Calculated properties

| Crystal | System | Theory | Remark | EB for H relative to H_i 7.3 Å into In₀.₅Ga₀.₅As (EF at In₀.₅Ga₀.₅As VBM, EB > 0 bound) [eV] | H trapping energy relative to the H interstitial 7.3 Å into In₀.₅Ga₀.₅As (positive = bound), EF at the gap center of In₀.₅Ga₀.₅As [eV] | Hydrogen binding energy (> 0 if bound) relative to the interstitial 7.3 Å within In₀.₅Ga₀.₅As, EF at the CBM of In₀.₅Ga₀.₅As [eV] |
|---|---|---|---|---|---|---|
| Zn on Ga's site with added H near the interface of Al2O3 on cation-terminated In0.5Ga0.5As(001) | 3.4 Å into the In0.5Ga0.5As from interface 1, the upper cation-terminated (001) face of In0.5Ga0.5As against Al2O3 | r2SCAN meta-GGA | one site in one model; not checked against measurements | 0.72 | 0.72 | 0.72 |